Computed values

Crystal; System; Theory; Remark; EA [eV]
MoS2 (molybdenum sulfide); sheet, 180°-twisted bilayer, S-on-S stacking; PBE; -; 4.14
Bi2SeTe2; sheet, 180°-twisted bilayer, Te-on-Te stacking; r2SCAN; doubtful; 5.11
GaSe (gallium selenide); sheet, 2L, θ = 180°, Se-over-hollow registry; PBE+D3(BJ); -; 3.98
InGaS2 (indium gallium sulfide); sheet, bilayer, parallel stacking, S over In; BLYP+D3; doubtful; 4.44